{"formula": "orthorhombic calcium magnesium fluoride (CaMgF4)", "sg": "Cmmm", "case": "under uniaxial strain of +1.2% in the [100] direction", "xc": "HSE06@PBE", "theoretical direct band gap [eV]": 8.856}